Calculated properties

C13H10N4O in No. 2 was studied in r²SCAN + spin-orbit coupling, where its magnitude of the valence-band spin splitting equals 0.00 meV, its valence-band spin-splitting constant equals 0.00 eV Å, its conduction-band spin splitting Δc equals 0.00 meV and its conduction-band spin-splitting coefficient α equals 0.00 eV Å.